DFT results

When an ordered monolayer of the carboxylic acid C13H10O2 (R-COOH → RCOO* + ½ H2, R = biphenyl-4-yl) on bare Ru(0001) (3.97 molecules per nm², 2 per cell) is calculated with rev-vdW-DF2 (remark: this kind of calculation missed its lab check), the height of the monolayer's topmost atom above that of the uncoated surface, excluding hydrogen atoms is 11.1 Å.
When near-interface trivalent silicon (two N back bonds, one O back bond), Si2N2O on Si(001) (3.5 Å into the amorphous Si2N2O from interface 1, total charge 0, reaction: Si-H + HF → Si-F + H2) is calculated with HISS (remark: one path at one site in one model; not checked against measurements), the EIS − [E(neutral passivated site) + E(HF, gas)] is 0.05 eV, the transition-state energy relative to the isolated neutral passivated site and gas-phase HF is 1.68 eV and the total-energy change from separated reactants to separated products is -1.16 eV.
We ran PBEsol + Boltzmann transport with a constant relaxation time on SrZn5 in P6/mmm (r2SCAN structure) (remark: the same calculation in r2SCAN missed its lab check on Hall coefficients for a constant mean free path) and found that its ordinary RH at 295 K (H ∥ a, low-field limit, negative if electron-like) is 0.129 ×10⁻¹⁰ m³/C, its ordinary weak-field Hall coefficient at 295 K with the field along the c axis (negative for electron-like carriers) is 0.855 ×10⁻¹⁰ m³/C and its direction-averaged ordinary low-field Hall coefficient RH at 295 K (negative for electrons) is 0.371 ×10⁻¹⁰ m³/C.
When the etch step (*N)3SiF + COF2(g) → (*N)2SiF2 + *N(COF) (COF2 breaking the Si-N back bond) on amorphous Si3N4 with F and NH surface densities of 4.3 and 4.3 nm⁻², respectively (cleavage of the 1.77 Å bond of the Si initially coordinated by F at 1.58 Å and N at 1.73, 1.77 and 1.80 Å, cell area 1.16 nm²) is calculated with r2SCAN+rVV10 (remark: not checked against measurements; its edge-sharing tetrahedra may be unusually reactive; one patch of a glass that a learned potential made; one site of one small amorphous model; the surface is metastable, as it has a lower form), the energy of the product state with respect to the non-interacting reactants is -1.40 eV.
When the reaction SiHCl3(g) → SiHCl2* + Cl* (dissociative adsorption) at the two atoms of one dimer (bare Si and bare Si) on H-precovered Si(001)-(2×1), reaction site excepted, with one Ge atom in the subsurface directly under the site (cell cross-section 2.36 nm² parallel to the surface) is calculated with rev-vdW-DF2//r2SCAN+rVV10 (remark: not checked against measurements), the ΔE_ads before reaction (negative if bound) is -0.35 eV and the overall reaction energy, from the separated reactants to the product is -2.26 eV.
When an adsorbed layer of SiH3 on Si-terminated C54-TiSi2(111) (1.36 nm² of surface per periodic cell) is calculated with optB88-vdW//rev-vdW-DF2 (remark: not checked against measurements; the surface itself rearranges; lies above a mixture of thinner and denser layers in rev-vdW-DF2), the ΔEf per adsorbate at 7.3 nm^-2 vs. SiH4(g) and H2(g), mean is -0.24 eV.
When a free-standing 1.11 nm thick (111) film of Ir in Fm-3m (5 atomic layers, with 7.8 H atoms/nm² adsorbed in an ordered layer on the top face) is calculated with RPBE on rescaled r2SCAN geometries (remark: not checked against measurements), the surface binding energy per adsorbed H atom with respect to ½ H2 (negative if favourable, not ZPE-corrected) is -0.36 eV.
When cyclo[CH(SiH3)CHCHCHCH](ads) → C5H5(ads) + SiH3(ads) over Si-terminated CoSi2 (111) is calculated with harmonic transition-state theory on optB88-vdW//rev-vdW-DF2 (remark: the same calculation in rev-vdW-DF2 missed its lab check on barriers), the base-10 logarithm of the forward reaction rate constant in s⁻¹ at 200 °C is 1.7, the base-10 logarithm of the forward reaction rate constant in s⁻¹ at 300 °C is 3.8, the base-10 logarithm of the forward reaction rate constant in s⁻¹ at 400 °C is 5.2, the log₁₀(k_−1/s⁻¹), reverse step, per site with θ = 1 for each reacting adsorbate, T = 300 °C is -1.2 and the log10 of the reactive sticking probability at 300 °C is -7.8.
When a regular Hf-O bond near the interface of amorphous HfO2 on amorphous InGa3Zn2O8 (1.6 Å into the amorphous HfO2 from interface 2, total charge 0, reaction: Hf-O + HF → Hf-F + H-O) is calculated with DFT-HSE06 (remark: one path at one site in one model; a doubtful saddle; no saddle lies above both ends; more than one step, with one saddle converged; not checked against measurements), the reverse energy barrier is 1.14 eV.
We ran DFT-r2SCAN on SiC (polytype 3C, space group F-43m, dopant N, Si-site dopant occupancy 3.7%, concentration 1.8×10²¹ cm⁻³) (periodically repeated neutral impurity with 3m point symmetry, at the pure host's r2SCAN lattice constants, SOC not included) (remark: not checked against measurements) and found that its M_tot per dopant is 1 μB, its local magnetic moment of N is 0.22 μB and its magnetic moment on the ligands of N is 0.29 μB.
When gaseous SrCl2 (name: strontium dichloride) is calculated with ωB97X-D3(BJ), the centre-to-ligand Sr–Cl distance is 2.600 Å and the θ_Cl-Sr-Cl is 150 degrees.
When Cu(CF3C(O)CC(CF3)O)(hfac) adsorbed on Cu(111) (hfac: hexafluoroacetylacetonate) is calculated with rev-vdW-DF2, the q_Bader(ads) is -1.26 e, the adsorption-induced work function change at a coverage of one adsorbate per 1.41 nm² is 0.57 eV and the upper end of the adsorbate's harmonic vibrational spectrum is 3132 cm⁻¹.